- tetragonal Sn3Ru2, Sn 3d core level, reference: white tin, in space group 141: r²SCAN Fermi-referenced E_B 485.21 eV, ΔBE 0.31 eV, initial-state contribution to the core-level shift -0.09 eV, relaxation contribution to the binding energy shift 0.39 eV
- PtCa2Ge3 (No. 191), Pt 4f7/2 core level: HSE06 Fermi-referenced E_B 70.49 eV
- Ti7AlN8 (No. 225), Al 2p3/2 core level: HSE06 Fermi-referenced E_B 74.68 eV
- Al5Rh2 (No. 194), Rh 3d5/2 core level: HSE06 Fermi-referenced E_B 306.00 eV
- A15 Mo3Si, Mo 3d core level, reference: molybdenum, in space group 229: r²SCAN Fermi-referenced E_B 227.71 eV, ΔBE -0.19 eV, initial-state contribution to the core-level shift -0.10 eV, relaxation contribution to the binding energy shift -0.09 eV
- Cr3Ir (Pm-3n), Ir 4f core level, reference: iridium, in space group 225: r²SCAN Fermi-referenced E_B 60.16 eV, ΔBE -0.64 eV, initial-state contribution to the core-level shift -0.79 eV, relaxation contribution to the binding energy shift 0.15 eV
- AlPt2Ca2 (No. 15), Pt 4f core level, reference: platinum, in space group 225: r²SCAN Fermi-referenced E_B 71.79 eV, ΔBE 0.72 eV, initial-state contribution to the core-level shift -0.04 eV, relaxation contribution to the binding energy shift 0.76 eV
- Fe3PdN (Pm-3m), Pd 3d core level, reference: palladium, in space group 225: r²SCAN Fermi-referenced E_B 336.32 eV, ΔBE 1.24 eV, initial-state contribution to the core-level shift 0.74 eV, relaxation contribution to the binding energy shift 0.50 eV
- orthorhombic PdSi, Si 2p core level, reference: silicon, in space group 227: r²SCAN Fermi-referenced E_B 99.74 eV, ΔBE 0.95 eV, initial-state contribution to the core-level shift 1.49 eV, relaxation contribution to the binding energy shift -0.54 eV
- Cu3Au-type SnPt3, Sn 3d core level, reference: white tin, in space group 141: r²SCAN Fermi-referenced E_B 485.86 eV, ΔBE 0.96 eV, initial-state contribution to the core-level shift 0.49 eV, relaxation contribution to the binding energy shift 0.47 eV
- PtSrSb (No. 187), Pt 4f7/2 core level: HSE06 Fermi-referenced E_B 69.91 eV
- PrRu4Sb12 (Im-3), Sb 3d core level, reference: antimony, in space group 166: r²SCAN Fermi-referenced E_B 527.27 eV, ΔBE -0.93 eV, initial-state contribution to the core-level shift -0.99 eV, relaxation contribution to the binding energy shift 0.06 eV
- L12 AuCu3, Au 4f core level, reference: gold, in space group 225: r²SCAN Fermi-referenced E_B 84.61 eV, ΔBE 0.61 eV, initial-state contribution to the core-level shift 0.71 eV, relaxation contribution to the binding energy shift -0.10 eV
- AlTa3N4 (Pm-3m), N 1s core level, reference: TiN, in space group 225: r²SCAN Fermi-referenced E_B 398.47 eV, ΔBE 1.30 eV, initial-state contribution to the core-level shift 1.27 eV, relaxation contribution to the binding energy shift 0.04 eV
- GaTi2C MAX phase (No. 194), Ga 2p core level, reference: gallium, in space group 64: r²SCAN Fermi-referenced E_B 1115.69 eV, ΔBE -0.71 eV, initial-state contribution to the core-level shift -0.74 eV, relaxation contribution to the binding energy shift 0.03 eV
- Ga2Ni2Ca3 (No. 57), Ga 2p core level, reference: gallium, in space group 64: r²SCAN Fermi-referenced E_B 1115.46 eV, ΔBE -0.94 eV, initial-state contribution to the core-level shift -0.74 eV, relaxation contribution to the binding energy shift -0.20 eV
- Cr3B4 (No. 71), Cr 2p core level, reference: chromium, in space group 229: r²SCAN Fermi-referenced E_B 573.75 eV, ΔBE -0.51 eV, initial-state contribution to the core-level shift -0.34 eV, relaxation contribution to the binding energy shift -0.18 eV
- BaIr2B2 (I4/mmm), Ir 4f core level, reference: iridium, in space group 225: r²SCAN Fermi-referenced E_B 60.81 eV, ΔBE 0.01 eV, initial-state contribution to the core-level shift -0.41 eV, relaxation contribution to the binding energy shift 0.42 eV
- fluorite-type In2Pt, In 3d core level, reference: indium, in space group 139: r²SCAN Fermi-referenced E_B 443.76 eV, ΔBE -0.14 eV, initial-state contribution to the core-level shift -0.24 eV, relaxation contribution to the binding energy shift 0.10 eV
- La2RuZn (P21/m), Zn 2p core level, reference: zinc, in space group 194: r²SCAN Fermi-referenced E_B 1021.16 eV, ΔBE -0.64 eV, initial-state contribution to the core-level shift -0.40 eV, relaxation contribution to the binding energy shift -0.25 eV
- Zr3As2 (No. 62), As 3d core level, reference: arsenic, in space group 166: r²SCAN Fermi-referenced E_B 40.70 eV, ΔBE -1.00 eV, initial-state contribution to the core-level shift -1.04 eV, relaxation contribution to the binding energy shift 0.05 eV
- Cu2GeS3 (Imm2), S 2p core level, reference: 2H-TaS2, in space group 194: r²SCAN Fermi-referenced E_B 162.63 eV, ΔBE 1.82 eV, initial-state contribution to the core-level shift 1.53 eV, relaxation contribution to the binding energy shift 0.28 eV
- gamma-MoC (No. 187), C 1s core level, reference: graphite, in space group 194: r²SCAN Fermi-referenced E_B 282.26 eV, ΔBE -2.14 eV, initial-state contribution to the core-level shift -0.87 eV, relaxation contribution to the binding energy shift -1.27 eV
- NbCrGe (P-62m), Ge 3d core level, reference: germanium, in space group 227: r²SCAN Fermi-referenced E_B 28.38 eV, ΔBE -0.98 eV, initial-state contribution to the core-level shift -0.72 eV, relaxation contribution to the binding energy shift -0.26 eV